When Ag4Cl5Na (#139) is calculated with PBEsol, the hole conductivity effective mass (directional harmonic mean) is 0.738 m_e, the Voigt–Reuss–Hill shear modulus is 9.52 GPa, the polycrystalline Young's modulus (Hill) is 26.81 GPa, the elastic modulus C11 is 59.81 GPa and the elastic modulus C12 is 46.77 GPa.